Q: What does SevenNet-l3i5 (machine-learned potential) give for Sc3Ni2Si4 in C2/m?
A: The Hill-averaged shear modulus G_H is 54.07 GPa, the Hill-averaged Young's modulus is 142.2 GPa, the isotropic Poisson ratio (VRH) is 0.315, the longitudinal sound speed in the polycrystalline material is 6.791 km/s, the transverse acoustic velocity v_T in polycrystalline form is 3.532 km/s and the elastic-constant Debye temperature T_D is 471.7 K.

Task: estimate the r2SCAN meta-GGA result for Nb2N in I41/amd.
Answer: enthalpy of formation -0.99 eV/atom
Experimentally, Nb2N (phase not stated) has a formation enthalpy of -253.1 kJ/mol (298.15 K).

Q: What does vdW-DF2 give for Ta2IrGe2 in P4/mbm?
A: The DOS within ~0.2 eV of E_F is 0.774 states/eV per atom.

Q: What does PET-OMat-S (machine-learned potential) give for Ti3HfC4 in Cmmm (-1% biaxial strain in the (001) plane)?
A: The atomic volume is 10.7 Å3/atom.

Q: What does HSE06 hybrid DFT give for Hf3Al in Pm-3n (on the lattice of Nb3Al)?
A: The incompressibility is 204 GPa.

Q: What does DFT (PBEsol) give for CsNbCl3 in P63/mmc?
A: The enthalpy of formation is -1.46 eV/atom.

Task: estimate the r2SCAN meta-GGA result for Mg2PtO4 in Cmmm (remark: without LO-TO splitting).
Answer: highest optical phonon frequency at Γ 597 1/cm

Task: estimate the HSE06 hybrid DFT result for Sr3Fe2O4Br2 in I4/mmm.
Answer: net magnetic moment μ 0.73 μB per atom

Q: What does PBEsol+SOC give for CoIr5Si3 in I-4m2?
A: The computed band gap is 0.00 eV.

Task: estimate the DFT (PBEsol) result for TiCr3C2N2 in C2/m.
Answer: atomic volume 8.4 Å3/atom

Task: estimate the r2SCAN meta-GGA result for Co8Fe4AlSi3 in Pm-3m.
Answer: DOS within ~0.4 eV of E_F 0.264 states/eV per atom, spin polarization near E_F 20.48 % and highest spin magnetic moment among all atomic sites 3.045 μB

Task: estimate the PET-OMat-S (machine-learned potential) result for Fe2InS2 in I4/mmm.
Answer: Hill-averaged shear modulus G_H 16.11 GPa, Hill-averaged Young's modulus 43.48 GPa, C11 118.4 GPa, C12 75.82 GPa, C13 36.51 GPa and C33 33.53 GPa

Q: What does HSE06 hybrid DFT give for FeCoPtNi5 in Pmm2?
A: The DOS within ~0.2 eV of E_F is 0.289 states/eV per atom, the spin polarization near E_F is -45.49 % and the highest spin magnetic moment among all atomic sites is 3.360 μB.

Task: estimate the DFT (PBEsol) result for LiAgIn2Se4 in I-4 (+1% biaxial strain in the (100) plane).
Answer: atomic volume 26.7 Å3/atom

Q: What does OFR2 give for Ti3NO2 in P-3m1?
A: The computed band gap is 0.00 eV.

Q: What does DFT-LDA give for Sc2MnCuGe4 in Amm2?
A: The DOS within ~0.2 eV of E_F is 0.571 states/eV per atom, the spin polarization near E_F is -33.77 % and the highest spin magnetic moment among all atomic sites is 0.931 μB.

Task: estimate the DFT (PBEsol) result for Zr2Ni2GeSb in I-42d.
Answer: atomic volume 17.5 Å3/atom

Task: estimate the r2SCAN meta-GGA result for NiSeO3 in Pnma (-3% biaxial strain in the (001) plane) (remark: not the ground state).
Answer: highest spin magnetic moment among all atomic sites 1.694 μB, total energy per atom referenced to zero strain 12.28 meV/atom and mean in-plane stress (negative in compression) -6.248 GPa
Experiment gives unstrained NiSeO3 (perovskite, Pnma) an ordered moment of 2.11 μB (for Ni, 2.3 K, neutron powder diffraction).

Q: What does vdW-DF-cx give for ZrIr2Au in P4/mmm?
A: The elastic-constant Debye temperature T_D is 349.0 K.

Q: What does DFT (PBEsol) give for Rb3TaSeTe3 in Cmc21 (Cm order with 40% unlike pairs)?
A: The orientationally averaged effective hole mass (harmonic average) is 0.863 m₀.

Task: estimate the HSE06+D3(BJ) result for TaNb2MoS8 in Pmm2 (+1% uniaxial strain along [100], other dimensions held).
Answer: computed band gap 0.00 eV

Q: What does r2SCAN+D3(BJ)-ATM give for Sc2InS in R-3m?
A: The enthalpy of formation is -1.39 eV/atom.

Task: estimate the DFT (PBEsol) result for CoCr2Se4 in C2/m.
Answer: DOS within ~0.2 eV of E_F 0.495 states/eV per atom, spin polarization near E_F 32.74 % and highest spin magnetic moment among all atomic sites 2.818 μB

Task: estimate the HSE06 hybrid DFT result for Ca3Ga2O6 in I4/mmm (+2% uniaxial strain along [100]).
Answer: computed band gap 3.27 eV